{"formula": "InGa2P3", "sg": "Imm2", "case": "(010) surface, 11.8 Å film", "xc": "PBE", "calculated energy gap [eV]": 0.92}
{"formula": "Ga₂Al₄P₂SbAs₃", "sg": "P1", "xc": "HSE06", "calculated energy gap [eV]": 1.86}
{"formula": "SrCu2O3", "sg": "Pmmn", "case": "(100) surface, 8.0 Å film", "xc": "r²SCAN+D4", "remark": "doubtful: the gap is so narrow that the bands may be crossed or inverted", "calculated energy gap [eV]": 0.13}
{"formula": "MgScAlO₄(11-20) surface", "sg": "R3m", "case": "8.2 Å thick film", "xc": "HSE06", "calculated energy gap [eV]": 5.04}